First-principles data

## clean (100) surface of TiN, reaction [C2H5S]* + MoCl5 → Cl* + [C2H5S]MoCl4* at a full inhibitor layer of ethanethiol (bound by EtSH → C2H5S* + ½ H2; 5.0 per nm²), 1.78 nm² cell
rev-vdW-DF2//r²SCAN+rVV10 results
remark: not checked against measurements; other bonds change too
energy of the separated products relative to the separated reactants: -0.18 eV

## OH-terminated amorphous SiO₂ (4.1 OH nm⁻²), reaction O-[C3H9Si]* + Cu(dmap)2 → O-Cu(dmap)* + [C3H9Si]dmap (Cu(dmap)2 = bis(1-dimethylamino-2-propoxo)copper) at a full inhibitor layer of (dimethylamino)trimethylsilane (bound by SiMe3(NMe2) + H* → SiC3H9* + C2H7N; 2.8 per nm²), 1.45 nm² cell
HSE06-D3(BJ)//r²SCAN+rVV10 results
remark: not checked against measurements; one patch of a glass that a learned potential made; the slab has a lower form
energy change of reaction from isolated reactants to adsorbed products: -0.02 eV
energy of the separated products relative to the separated reactants: 0.02 eV